[r2SCAN-D4//ωB97X-D3(BJ)] reactant complex of the gas-phase abstraction Sc(Me-amd)Cp2 + H → Sc(CH3NC(CH3)NCH2)Cp2 + H2, doublet; Me-amd: N,N'-dimethylacetamidinate (remark: not checked against measurements): enthalpy at 298 K relative to the separated reactants = -0.2 kJ/mol
[PBE0-D3(BJ)//ωB97X-D3(BJ)] intermediate of the gas-phase ligand exchange Ru(dmpd)2 + AlCl3 → Ru(dmpd)Cl + Al(dmpd)Cl2, singlet, with both the old and the new bonds; dmpd: 2,4-dimethylpentadienyl (remark: not checked against measurements): enthalpy at 298 K relative to the separated reactants = -74.5 kJ/mol
[PBE0-D3(BJ)//ωB97X-D3(BJ)] reaction intermediate of TaI₅ + BCl₃ → TaClI₄ + BCl₂I (ligand exchange, gas phase), spin singlet, original and newly formed bonds coexisting (remark: not checked against measurements): enthalpy at 298 K relative to the separated reactants = -1.7 kJ/mol
[r2SCAN-D4//ωB97X-D3(BJ)] the reactant complex of the gas-phase ligand exchange RhH2Cl + BH3 → RhH3 + BH2Cl, singlet (remark: not checked against measurements): enthalpy at 298 K relative to the separated reactants = -196.5 kJ/mol
[PW6B95-D3(BJ)//ωB97X-D3(BJ) (ωB97X-V for some structures)] the product complex of the gas-phase ligand exchange MoO(CH3)2Cl2 + Al(CH3)3 → MoO(CH3)3Cl + Al(CH3)2Cl, singlet (remark: not checked against measurements): enthalpy at 298 K relative to the separated reactants = -141.7 kJ/mol
[r2SCAN-D4//ωB97X-D3(BJ)] product complex of the gas-phase protolysis Ir(acac)(CO)2 + (CH3)3CNH2 → Ir((CH3)3CNH)(CO)2 + Hacac, singlet; Hacac: acetylacetone (enol), acac: acetylacetonate (remark: not checked against measurements): enthalpy at 298 K relative to the separated reactants = 71.1 kJ/mol
[PW6B95-D3(BJ)//ωB97X-D3(BJ)] the reactant complex of the gas-phase ligand exchange Ti(CH3)Cl3 + SiH3N(CH3)2 → Ti(N(CH3)2)(CH3)Cl2 + SiH3Cl, singlet (remark: not checked against measurements): enthalpy at 298 K relative to the separated reactants = -41.7 kJ/mol
[PBE0-D3(BJ)//ωB97X-D3(BJ)] the product complex of the gas-phase protolysis Pt(CH2CHCH2)2 + CH3C(O)OH → Pt(CH2CHCH2)(CH3C(O)O) + CH3CHCH2, singlet (remark: not checked against measurements): enthalpy at 298 K relative to the separated reactants = -48.3 kJ/mol
[r2SCAN-D4//ωB97X-D3(BJ)] Al(CH₃)₃···F pre-reaction complex for gas-phase abstraction leading to Al(CH₂)(CH₃)₂ + HF, 2S+1 = 2 (remark: not checked against measurements): enthalpy at 298 K relative to the separated reactants = -371.9 kJ/mol
[r2SCAN-D4//ωB97X-D3(BJ)] pre-reaction complex of the gas-phase oxidative addition Pt(CH₃)₂ + H₂S → PtH(CH₃)₂(SH), singlet state (remark: not checked against measurements): enthalpy at 298 K relative to the separated reactants = -82.4 kJ/mol
[PBE0-D3(BJ)//ωB97X-D3(BJ)] gas-phase RuCl₄ + AlI₃ ligand-exchange product complex before dissociation into RuCl₃I and AlClI₂, singlet state (remark: not checked against measurements; a ground state's spin is unsure; spin-contaminated): enthalpy at 298 K relative to the separated reactants = -139.7 kJ/mol
[PW6B95-D3(BJ)//ωB97X-D3(BJ)] reactant complex of the gas-phase abstraction Co(EtCp)2 + H → Co(cyclo[C(CHCH3)CHCHCHCH])(EtCp) + H2, S = 1 (remark: not checked against measurements): enthalpy at 298 K relative to the separated reactants = -94.5 kJ/mol
[PW6B95-D3(BJ)//ωB97X-D3(BJ)] the reactant complex of the gas-phase oxidative addition Ru(Me-amd)2(CO) + SiH2Cl2 → RuH(Me-amd)2(SiHCl2)(CO), singlet; Me-amd: N,N'-dimethylacetamidinate (remark: not checked against measurements): enthalpy at 298 K relative to the separated reactants = -81.9 kJ/mol
[PW6B95-D3(BJ)//ωB97X-D3(BJ)] reaction intermediate of ScBr₃ + TiCl₄ → ScBr₂Cl + TiBrCl₃ (ligand exchange, gas phase), spin singlet, original and newly formed bonds coexisting (remark: not checked against measurements): enthalpy at 298 K relative to the separated reactants = -80.6 kJ/mol
[PW6B95-D3(BJ)//ωB97X-D3(BJ)] reaction intermediate of TaHF₄ + BH₃ → TaH₂F₃ + BH₂F (ligand exchange, gas phase), spin singlet, original and newly formed bonds coexisting (remark: not checked against measurements): enthalpy at 298 K relative to the separated reactants = -67.0 kJ/mol
[r2SCAN-D4//ωB97X-D3(BJ)] reactant-side complex (gas-phase protolysis, WBr₄F + HF → WBr₃F₂ + HBr), 2S+1 = 2 (remark: not checked against measurements; strong spin-orbit coupling is left out): enthalpy at 298 K relative to the separated reactants = -28.6 kJ/mol